DFT results

| compound | space group | system | functional | result |
|---|---|---|---|---|
| Ag₂MgSiS₂TeSe | Cc, no. 9 | - | HSE06 | calculated min. direct gap 1.410 eV; median optical transition energy E_med 5.295 eV |
| AuPF₆ | Fm3̄m, no. 225 | - | HSE06 | calculated min. direct gap 3.348 eV |
| C₂₆H₁₆O₂ | P2₁/c, no. 14 | at 1.5 GPa | HSE06+D3 | calculated min. direct gap 2.482 eV |
| SbAlI6 | C2/m | - | GW (G0W0@r2SCAN) | calculated min. direct gap 3.698 eV |
| Mo₃S₂Se₄ | P3m1, no. 156 | - | HSE06+D3(BJ) | calculated min. direct gap 1.080 eV |
| BaSrTl4S4 | P2/m | - | revM06 | calculated min. direct gap 3.338 eV |
| BiLuC₃N₆ | R3, no. 146 | +2% (0001) biaxial strain | r2SCANh | calculated min. direct gap 4.055 eV |
| MgCd₃S₃Te | Amm2, no. 38 | - | HSE06 | calculated min. direct gap 0.458 eV |